formula, space group, case, method, result
YScN2, Imma, -, PET-OMat-S (machine-learned potential), bulk modulus B0 170 GPa
MgHg4S5, R3m, -, MACE-MPA-0 (machine-learned potential), ΔEf -0.39 eV per atom
AgCrTe2, R3m, +3% biaxial strain in the (0001) plane, r2SCAN+rVV10, max. atomic spin moment ms 3.268 μ_B; energy relative to the unstrained structure 10.27 meV atom⁻¹; mean biaxial stress (tension positive) 2.018 GPa
Y3In5N8, Cmm2, -, DFT (LDA), longest N bond length in the first coordination shell 2.409 Å